When CuNiO2 [I41/amd] (pair: Cu Ni) is calculated with a learned potential, the energy cost of the most favorable two-atom site exchange (ML potential) is 0.68 eV and the ΔE of the lowest-energy competing ordering in a small cell (machine-learning potential) is -6 meV atom⁻¹.